First-principles data

Compound, Space group, Functional, Bulk modulus [GPa], observed
Ra2MgSeO6, Fm-3m, PET-MAD-S 1.6 (machine-learned potential), 120, -
Ir2SiGe3, "Pm, monoclinic", PET-OMat-S (machine-learned potential), 139, -
WMoRu5Ag, Amm2, PBEsol, 301, -
SnPbGe2, "Pmc21, orthorhombic", PBEsol, 47, -
Rb4Au2HCl, P2/m, PBEsol, 12, -
wakefieldite (YVO4), -, PET-OMAD-S (machine-learned potential), 133, bulk modulus 138 GPa
KIrS2, "R-3m, rhombohedral", PBEsol, 77, -
BeHgZn2S4, "I-42m, tetragonal", PBEsol, 78, -